Simulation summary

1. gas-phase ligand exchange WH2Cp2 + AlCl3 → WH2CpCl + AlCpCl2: PBE0-D3(BJ) on a saddle from the learned potential OrbMol-v2 (remark: not checked against measurements; DFT didn't confirm this saddle) saddle-point electronic energy relative to the reactant asymptote on the singlet PES (step 2 of 2) 108.4 kJ/mol
2. the gas-phase oxidative addition RhCl3 + HI → RhHCl3I: PW6B95-D3(BJ) on a saddle from the learned potential OrbMol-v2 (remark: not checked against measurements; DFT didn't confirm this saddle; a ground state's spin is unsure) transition-state electronic energy relative to the separated reactants (triplet path) -7.4 kJ/mol
3. the gas-phase addition MoOCl4 + BH3 → MoH(BH2O)Cl4: PBE0-D3(BJ) on a saddle from the learned potential OrbMol-v2 (remark: not checked against measurements; DFT didn't confirm this saddle) saddle-point electronic energy relative to the reactant asymptote on the singlet PES (step 2 of 2) -21.8 kJ/mol
4. gas-phase oxidative addition Ru(Me-amd)2(CO) + H2 → RuH2(Me-amd)2(CO), Me-amd: N,N'-dimethylacetamidinate: PW6B95-D3(BJ) on a saddle from the learned potential OrbMol-v2 (remark: not checked against measurements; DFT didn't confirm this saddle) saddle-point electronic energy relative to the reactant asymptote on the singlet PES (step 2 of 2) 75.9 kJ/mol
5. insertion reaction ScCl3 + SiF2 → Sc(SiClF2)Cl2 in the gas phase: PBE0-D3(BJ) on a saddle from the learned potential OrbMol-v2 (remark: not checked against measurements; DFT didn't confirm this saddle) saddle-point electronic energy relative to the reactant asymptote on the singlet PES (step 2 of 2) -91.2 kJ/mol
6. gas-phase protolysis Ru(CH3)Cp(CO)2 + HCl → RuCpCl(CO)2 + CH4: ωB97M-V on a saddle from the learned potential OrbMol-v2 (remark: not checked against measurements; DFT didn't confirm this saddle) saddle-point electronic energy relative to the reactant asymptote on the singlet PES (step 2 of 2) 58.9 kJ/mol
7. gas-phase ligand-exchange reaction RuOF4 + Si2H6 → RuH(O)F3 + SiH3SiH2F: PW6B95-D3(BJ) on a saddle from the learned potential OrbMol-v2 (remark: not checked against measurements; DFT didn't confirm this saddle) electronic energy change from the separated reactants to the transition structure on the singlet potential energy surface 17.4 kJ/mol
8. homogeneous gas-phase silylation step RhCl(CO)2 + SiHCl3 → Rh(SiCl3)(CO)2 + HCl: ωB97M-V on a saddle from the learned potential OrbMol-v2 (remark: not checked against measurements; DFT didn't confirm this saddle) electronic energy change from the separated reactants to the transition structure on the singlet potential energy surface 112.1 kJ/mol